Computed values

1. zinc-blende BeSe [F-43m], neutral Se vacancy, 32-atom cell, Be-rich: DFT (PBEsol) (remark: doubtful) defect formation energy 3.18 eV
2. aluminum monoxycarbide [#187], neutral vacancy on the Al sublattice (V<sub>Al</sub>) (next to 3 C and 2 O), 32-atom cell, μ<sub>i</sub> = μ<sub>i</sub>(pure element): SevenNet-0 (machine-learned potential) defect formation energy 4.68 eV
3. TaWMo2P4 [Cm], neutral P vacancy (next to 3 Mo and 3 W), 24-atom cell, from the pure elements: MACE-MPA-0 (machine-learned potential) defect formation energy 2.57 eV
4. zinc-blende SnGe, neutral Sn-on-Ge antisite defect (Sn<sub>Ge</sub>), Sn-rich environment, 32 atoms per supercell: LAK (remark: doubtful: it includes the strain energy of another functional's geometry) defect formation energy 0.27 eV
5. PtSeTe [#156], neutral vacancy on the Te sublattice (V<sub>Te</sub>), 27-atom cell, μ<sub>i</sub> = μ<sub>i</sub>(pure element): DFT-LDA (remark: doubtful: it includes the strain energy of another functional's geometry) defect formation energy 2.50 eV
6. Al<sub>3</sub>InCu<sub>2</sub> [#42], neutral In-on-Al antisite defect (In<sub>Al</sub>) (7-fold site), 36-atom cell, μ<sub>i</sub> = μ<sub>i</sub>(pure element): PET-MAD-S 1.6 (machine-learned potential) defect formation energy 0.40 eV
7. PbSnGe<sub>2</sub>Se<sub>4</sub> [#6], neutral interstitial Cu atom (Cu<sub>i</sub>), 32-atom cell, μ<sub>i</sub> = μ<sub>i</sub>(pure element): PET-MAD-S 1.6 (machine-learned potential) (remark: doubtful: it includes the strain energy of another functional's geometry) defect formation energy 0.48 eV
8. TaCu [R-3m], neutral Cu-on-Ta antisite, 32-atom cell, Cu-rich: DFT (PBE) defect formation energy 0.40 eV